A free-standing (112) nanofilm (thickness 1.13 nm) of NbAs [I41md] (10 atomic layers, unlike faces with the top one Nb-terminated, with 3.2 O atoms/nm² adsorbed in an ordered layer on the top face) was studied in PBEsol + non-self-consistent spin-orbit coupling on rescaled r2SCAN geometries (remark: functionals differ widely on its moments), where its DOS at E_F per conductor atom equals 0.494 states/(eV atom).
Within hybrid DFT (HSE06), interstitial H near the Al2O3–GaAs(001) interface (As-terminated GaAs) (1.0 Å into the GaAs from interface 2, the lower As-terminated (001) face of GaAs against Al2O3, bonded to 1 As at charge +1, bonded to 1 As at charge -1) (remark: one site in one model) is found to have a total spin magnetisation in charge state -1 of 0.00 μ_B, a d_min of the H atom (bond to As, q = -1) of 1.546 Å and an intrinsic atomic orbital (IAO) partial charge of H in charge state -1 of -0.01 e.
Within DFT (r2SCAN), polar orthorhombic (Pca21) ZrO2 with Lu on 6.25% of the cation sites and compensating vacancies on 1.56% of the O sites ((111) film at -2% biaxial strain, one quasi-random Zr30Lu2O63 cell, uniform polarization reversal with the polar and spacer layers swapping roles) (remark: the same calculation in r2SCAN+rVV10 missed its lab check; real films switch at far lower fields) is found to have a forward-switching intrinsic E_c, from the steepest gradient of the energy–polarization path of 7.2 MV/cm and an E_c (intrinsic, max. path slope, backward) of 4.8 MV/cm.
an unsupported (100) nanosheet comprising 6 cationic layers of orthorhombic Pca21-HfO2 (polar axis c, 1×2 cell, bare, doped with 2 Sm for Hf and 1 O vacancy per 51 Å² cell, dopants in the outermost cation layer) was studied in PBEsol on r2SCAN+rVV10 geometries (remark: the same calculation in r2SCAN+rVV10 missed its lab check; the doped film is only metastable; the doped film is only metastable with the dopants in the middle; includes a rearrangement of a face with the dopants in the middle), where its E_seg relative to the middle of the film (negative means favorable) equals -0.821 eV per Sm.
Within hybrid DFT (HSE06), an Ir substitutional on Ge in argutite (GeO2) (charge 0, spin 1/2, about D2h symmetry, nucleus: Ge with 6 O at 1.88 to 1.91 Å, 3.44 Å from the atom with the most spin, mean of 4 alike) is found to have a ⁷³Ge quadrupolar coupling constant of 15.4 MHz, an EFG asymmetry parameter η of 0.35 and a ∫(ρ↑ − ρ↓) dV over the atom's Voronoi cell of 0.000 electrons.
Within DFT-PBEsol, the band of the Si-O stretch of OH bonded to Si (mixed with the motion of the slab's own bonds; the lower in wavenumber of 2 such; 2 modes per cell) at the reacting site after the step O-SiMe3* + SiCl4 → O-SiCl3* + SiMe3Cl (earlier: SiMe3(NMe2) binds at O-H and loses NMe2 as HNMe2) on SiO2(101) (α-cristobalite, 4.9 single silanols/nm²) (1.6 nm² cell) (remark: the product may have lower forms) is found to have an average length of the bonds undergoing the stretching vibration of 1.638 Å.
The recoil ejection of Cl from the surface of initially bare cubic TaN(100), then modified (N replaced by 3 Cl: 1.3 per nm²) (kick along the outward normal to the Cl atom, which has 1 Cl-Ta bond to the surface and is outermost, 0.77 nm² cell at 0 K) was studied in PBEsol on r2SCAN geometries (remark: not checked against measurements), where its unrelaxed removal energy of neutral Cl (all atoms fixed) equals 4.59 eV.
interstitial hydrogen near the 4H-SiC(1-100)/SiO2 interface (1.8 Å into the amorphous SiO2 from interface 2, bonded to 1 O at charge +1, bonded to 1 C at charge -1) was studied in hybrid DFT (HSE06) (remark: one site in one model; shallow levels aren't counted; the H stays a proton, with its electrons on the stack's own atoms; its depth differs with its charge), where its favored charge state with the Fermi energy at the 4H-SiC VBM equals 1 e and its lowest-formation-energy charge state at the 4H-SiC conduction band minimum equals -1 e.
Within r2SCAN+rVV10, wurtzite AlN co-doped with Ca (25% of cation sites) and Sn (25% of cation sites) (stress-free, one quasi-random Al24Ca12Sn12N48 cell) is found to have an effective coordination number of aluminum of 3.9, a mean Al bond length of 1.914 Å, an effective coordination number of calcium of 4.0, a mean Ca bond length of 2.298 Å, an effective coordination number of tin of 3.8 and a mean Sn bond length of 2.065 Å.
Within DFT (r2SCAN), an O atom (bonded to 2 In and 2 Ga; 2.87 Å from the defect) at an O vacancy with one H 4.0 Å away (charge +1; as H on metal; the missing O was bonded to 1 In and 2 Zn; the metals nearest to the vacant site are Zn at 1.8 Å, In at 2.2 Å, Zn at 2.3 Å, In at 2.8 Å and Ga at 3.1 Å) in amorphous InGaZnO4 generated with a cooling rate of 270 K/ps (remark: such values missed their lab check; a learned potential made the glass; includes a lasting rearrangement of the glass) is found to have a ¹⁷O NMR quadrupolar coupling parameter C_Q of 3.64 MHz and an EFG asymmetry parameter η of 0.15.
the elementary step CH3CCCCH2* → CH3CC* + CH2C* over the Al/Rh termination of RhAl(110) after deposition of 15.8 Al atoms per nm² (1.01 nm² cell) was studied in RPBE//rev-vdW-DF2 (remark: the surface itself rearranges; the clean surface was searched harder than the layer; only an estimate, as no saddle converged), where its TS energy shift, covered minus clean surface, gas-referenced equals 0.15 eV.
a bilayer of GaSe-type Ga2SSe (S-Ga-Ga-Se from the bottom) on PtSe2 in AbC BccB stacking (sites lettered from the bottom, anions in capitals, strained to a common lattice) was studied in HSE06 on r2SCAN+rVV10 geometries (remark: not checked against measurements), where its calculated E_g equals 1.94 eV.
Within RPBE on r2SCAN geometries, W substituting for Ru in amorphous Ru50Ti50 (mean over sites) (remark: not checked against measurements; a learned potential made the glass; sites were chosen for an easy hop of the host's atom) is found to have a solute–vacancy binding energy for an adjacent Ru vacancy (positive = attraction) of -0.15 eV and an activation barrier for a jump into an adjacent vacant Ru site of 0.63 eV.
Within r2SCAN+rVV10, SiH3(NMe2) adsorbed on fluorinated rutile SnO2(110), with 4.7 terminal F and 4.7 bridging F per nm² (coverage 0.78 per nm², reacted: its Si on 2 F, rearranged, and in the adsorbate 1 Si-H bond opened and 1 N-H bond formed) (remark: not checked against measurements; electrons probably enter the slab's conduction band, so it's sensitive to the cell and method; depends on the slab's thickness; other products may be lower) is found to have a reaction energy for chemisorption from the gas, with reaction at the surface (negative = exothermic) of -2.90 eV.
wurtzite Zn0.67Mg0.33O:Al with 8.33% cation-site substitution and 4.17% of cation sites vacant for charge compensation (stress-free, one quasi-random Zn26Mg16Al4O48 cell, lowest unconstrained path found for polarization reversal in 48 formula units) was studied in r2SCAN+rVV10, where its transition-state volume per cation equals 23.03 Å3, its (c/a)_TS equals 1.571 and its calculated E_g (at the transition state) equals 1.79 eV.
Within RPBE//rev-vdW-DF2, SiHCl3(ad) → SiCl3(ad) + H(ad) on Co/Si-terminated CoSi(100) precovered with PF3 at 4.3 × 10¹⁴ cm⁻² (1.17 nm² cell) (remark: an adsorbed state may be short-lived; the reactant is unbound in this method, so this means little) is found to have a barrier height from the adsorbed reactant to the transition state of 1.15 eV.